Stillinger-Weber (force field) run on Cd2SeS (space group P-4m2), 4 + 4 superlattice finished: V/N = 26 A^3/atom
PBEsol+U run on Zn₆HfO₈ (space group Fm3̄m) (remark: without LO-TO splitting) finished: highest-frequency Γ mode without LO–TO splitting = 634 cm^-1